Calculated properties

SevenNet-l3i5 (machine-learned potential) gives YInIr₂O₇ [Imma, orthorhombic] an E_f of -1.60 eV per atom. HISS gives a (112̄0) slab of Na₂ScO₆I [R3̄, rhombohedral] (slab thickness = 8.2 Å) an IP of 7.80 eV. BEEF-vdW gives a (110) slab of Ag₇In₃ [C2/m, monoclinic] (slab thickness = 8.1 Å) (remark: doubtful) an electronic density of states near the Fermi level (within about 0.2 eV) of 0.300 states/eV per atom. GGA-PBEsol gives a neutral S-on-Pb antisite in MgPb2S3 [Immm] (30-atom cell, from the pure elements) a ΔEf of 3.11 eV. r²SCAN gives a (110) slab of VPd₂Ag [P4/mmm, tetragonal] (slab thickness = 3.9 Å) an average nearest-neighbor distance ⟨dNN⟩ of 2.650 Å, a separation of the film's two opposite outermost atomic planes of 2.009 Å and a shortest interatomic contact of 2.596 Å. HSEsol gives a neutral La vacancy in LaRuPd2Al4 [R-3m] (32-atom cell) an electronic density of states near the Fermi level (within about 0.4 eV) of 0.288 states/eV per atom. HSE06 gives a (10-10) film of LiYCu₂P₂ (thickness of about 14 Å, with substitution of the outermost Cu by Ag) a calculated E_gap of 0.00 eV. r2SCAN+D3(BJ) predicts that a (112̄0) slab of MgCuAs [P3m1, trigonal] (slab thickness = 4.1 Å) has an electron affinity χ of 3.89 eV. r2SCAN+D3(BJ) gives neutral V_Fe (11-fold site) in FGT [P6₃/mmc, hexagonal] (36-atom cell, chemical potentials of the pure elements) (remark: doubtful: it includes the strain energy of another functional's geometry) a ΔEf of 0.47 eV. HSE06 predicts that MnFe2Ni2 [R-3m] has an electronic density of states near the Fermi level (within about 0.4 eV) of 0.282 states/eV per atom, a spin polarisation near the Fermi level of -14.71 % and a maximum local spin moment of 4.026 Bohr magnetons. HSE06 gives a (010) slab of TlFeBr₃ [Pnma, orthorhombic] (slab thickness = 3.8 Å) an IP of 6.15 eV. WC predicts that IrRh₃ [Pmmm, orthorhombic] (remark: doubtful: it includes the strain energy of another functional's geometry) has an E_f of -0.01 eV per atom. r²SCAN predicts that Ce₂U₂B₃C₅ [Pmm2, orthorhombic] (remark: doubtful: the cell and its end members may not have kept one structure) has an enthalpy of mixing ΔH_mix from the Pmm2 end members U₄B₃C₅ and Ce₄B₃C₅ of 4.318 meV/atom. B3LYP gives N_O (5-fold site) in Rb₃FeO₃ [C2/m, monoclinic] (1/12 substitution) a calculated largest gap near EF of 2.158 eV, a calculated occupied-unoccupied gap of 2.158 eV, a M_tot per cell of 1 Bohr magnetons and a maximum local spin moment of 3.790 Bohr magnetons. GGA-PBEsol predicts that the (100) surface of InTeS [Cmcm] (7.8 Å film) has a surface formation energy of 0.58 J/m2. r2SCAN+rVV10 predicts that neutral Cr_Mg in Mg₂Cr₃GaS₈ [R3̄m, rhombohedral] (28-atom host supercell) (remark: not the ground state) has a M_tot per cell of 22 Bohr magnetons and a maximum local spin moment of 3.440 Bohr magnetons. GGA-PBEsol gives TaV5C4 [C2/m] a bulk modulus of 248 GPa. GGA-PBEsol predicts that neutral V_Hg in SrHgSn [Cmc2₁, orthorhombic] (24-atom host supercell) has a mean outward NN displacement Δr around the defect of -0.067 Å and a maximum host-atom displacement of 0.235 Å. MACE-MPA-0 (machine-learned potential) gives neutral V_Co (next to 10 Co and 2 Ti) in TiCo₈ [I4/mmm, tetragonal] (Ti-rich case, periodic cell with 27 atoms) a ΔEf of 1.52 eV. HSE06+D3(BJ) gives a sheet of HfZr₂TiTe₈ [P2/m, monoclinic] (1-layer) (remark: doubtful: it includes the strain energy of another functional's geometry) an E_f of -0.75 eV per atom. r²SCAN predicts that a (101̄0) slab of Ru₂IrO₆ [P3̄m1, trigonal] (slab thickness = 11.9 Å) has an electronic density of states near the Fermi level (within about 0.2 eV) of 0.365 states/eV per atom. OFR2 predicts that ZrV7C4S4 [C2/m] (close pair) has an electronic density of states near the Fermi level (within about 0.4 eV) of 0.676 states/eV per atom. r²SCAN predicts that Br_I in a sheet of La₂GeI₂ (1/14 substitution) (remark: doubtful: the result may have an error that comes from the set-up or the analysis) has an IP of 5.08 eV. PET-OMAD-S (machine-learned potential) predicts that a (010) slab of CuFe₂S₃ [Pnma, orthorhombic] (slab thickness = 9.6 Å) has a surface formation energy of 0.82 J/m2. r2SCAN+rVV10 gives RhBi₄ [C2/m, monoclinic] an electronic density of states near the Fermi level (within about 0.4 eV) of 0.512 states/eV per atom. r²SCAN gives Cs substituting for Rb in Rb2NaHgF6 [I4/m] (1 in 6) a ΔE_sub of -0.06 eV. PET-OMat-S (machine-learned potential) predicts that Mg₂Ge₂PSb₃ [C2, monoclinic] has a bulk modulus of 43 GPa. LDA gives neutral Bᵢ in Ca₄Ag₃Ge [R3̄m, rhombohedral] (32-atom cell, chemical potentials of the pure elements) (remark: doubtful: it includes the strain energy of another functional's geometry) a ΔEf of 1.67 eV. GGA-PBEsol predicts that Co₄PtNi [Pmm2, orthorhombic] has a net magnetization of 1.28 μB/atom. PET-OMat-S (machine-learned potential) gives Ca₂PdIn [P4/mmm, tetragonal] (remark: doubtful: it relaxed to a cell whose proportions differ from the given one's by over 8%) a frequency of the lowest Γ-point optical mode (negative values denote imaginary frequencies) of 50.91 cm^-1. GGA-PBEsol predicts that a sheet of Cu₂TeCl₆ has an electron affinity χ of 4.43 eV. r²SCAN gives Mg₃SnSTe₃ [Cm, monoclinic] an electron effective mass of 0.29 m_0.